| compound | system | functional | remark | result |
|---|---|---|---|---|
| AlN(101̄0) terminated by one OH per top Al and one H per top N, loaded with 6.5 HCl/nm² | surface unit cell of 0.93 nm² | r2SCAN+rVV10 | a rebuilt layer, which a real surface needn't reach; from a provisional projection; the starting surface has a lower form | initial-state average ICOHP of the back bonds to Al left unbroken, for surface N that gains 1 added H neighbours -5.68 eV; mean ICOHP of the intact N–Al back bonds after modification, for surface N bonded to 1 added H -5.49 eV |
| Al(100) + 3.1 Br/nm² (adsorbed on the bare surface) | surface unit cell of 1.27 nm² | r2SCAN+rVV10 | a rebuilt layer, which a real surface needn't reach; from a provisional projection | average back-bond ICOHP to Al before surface modification (bonds that stay intact, surface Al that receives 1 added Br) -2.01 eV; mean ICOHP of remaining aluminum–aluminum back bonds after the modification at surface Al attached to 1 added Br -2.03 eV |